Compound  Symmetry  Functional  Result
Ca₉Y₃Co₄O₂₄  No. 1  r²SCAN+U  hole mass 28° off the (010) normal 7.8 mₑ; m*h (6° off [011]) 17 mₑ; hole effective mass at 5 degrees from the crystallographic a direction 25 mₑ
CsCd₄As₃  No. 123  r²SCAN+rVV10  effective mass of holes in the a–b plane 0.82 mₑ; hole effective mass along the c axis 0.58 mₑ
CaPtO₃  No. 62  r2SCAN meta-GGA  hole effective mass along [010] 1.9 mₑ; effective mass of holes in the a direction 2.8 mₑ; hole effective mass along the c axis 3.3 mₑ
Zn₃In₂Se₆  No. 146  r²SCAN+rVV10  effective mass of holes in the a–b plane 2.1 mₑ; hole effective mass along the c axis 0.37 mₑ
KCrZrS4  Pm  r2SCAN meta-GGA  effective mass of holes in the a direction 0.41 mₑ; hole effective mass along [010] 1.2 mₑ
RaAl2Sb2O7  R32  r2SCAN meta-GGA  effective mass of holes in the a–b plane 5.2 mₑ; hole effective mass along the c axis 1.2 mₑ
Fr₂NiF₅  No. 123  r²SCAN+U  hole effective mass along the c axis 0.61 mₑ
Cu₂MgSiSe₃S  No. 8  r2SCAN meta-GGA  effective mass of holes in the a direction 0.91 mₑ; hole effective mass along [010] 1.0 mₑ; hole effective mass mh* normal to the (001) plane 1.1 mₑ